Calculated properties

Compound, Symmetry, System, Method, Remark, Result
Ti3WN2, "Imm2, #44", -, PBEsol, -, lowest q = 0 optical phonon frequency ν_opt (minus sign if imaginary) 153.7 1/cm; electron-phonon interaction constant lambda 0.556; electron mean free path at room temperature 2.601 nm
Sr3La2O6, I4/mmm, -, r²SCAN, doubtful, directional harmonic mean hole mass ⟨1/m_h*⟩⁻¹ 1.474 m_0
CaTlAlS4, "Cmcm, #63", -, r²SCAN, -, ΔE_f -1.22 eV atom⁻¹
B1 HfC, -, +0.5% uniaxial strain along [110], PBEsol, -, cell volume per atom 12.3 A^3/atom
Na4Br3Cl, "Amm2, #38", -, r²SCAN, -, density ρ 2.192 g/cm³; average nearest-neighbor distance 2.750 Å; mean separation ⟨d⟩ between bromine and its 4 closest neighbors 2.827 Å; mean separation ⟨d⟩ between chlorine and its 4 closest neighbors 2.700 Å
Ge4TeSe3, R3m, -, PET-OMAD-S (machine-learned potential), -, elastic stiffness c44 34.27 GPa; Γ-point frequency of the computational cell's topmost phonon branch 156.8 1/cm; mixing energy relative to GeTe and GeSe in the R3m structure 20.14 meV atom⁻¹; Poisson's ratio (Voigt–Reuss–Hill average) 0.250; polycrystalline longitudinal elastic wave velocity v_l 3.412 km s⁻¹; transverse elastic wave velocity in the polycrystal 1.970 km s⁻¹
Mg3Cd2, C2/m, -, HSEsol, -, cell volume per atom 22.2 A^3/atom
Sb2Se2Te, "R3m, #160", -3% uniaxial strain along [0001], rVV10, -, elastic strain energy 3.123 meV atom⁻¹; uniaxial tensile stress (negative in compression) -1.125 GPa